H adatom on Al(100) / DFT-PBEsol (remark: the same calculation in r2SCAN+rVV10 missed its lab check on barriers) / hopping barrier along the easiest diffusion direction 0.209 eV
H-saturated Si(100)-2×1 (two H per dimer, one on each Si), gain peak (mostly the Si-H stretch of SiH bonded to three Si; the lower in wavenumber of 2 such) in the infrared difference spectrum (after less before, reacting groups only, field normal to the surface, 20 cm-1 line width) of the step Si-H* + Hf(NEt2)4 → Si-Hf(NEt2)3* + HNEt2, cell area 1.2 nm² / r2SCAN+rVV10 (remark: not checked against measurements; the product may have lower forms) / IR band strength gained per cell, quoted for a single line with the same peak height 11 km/mol